First-principles data

## Rb2Ag3P2 (space group P-3m1)
r²SCAN results
computed smallest valence-to-conduction band separation at the same k-point: 0.96 eV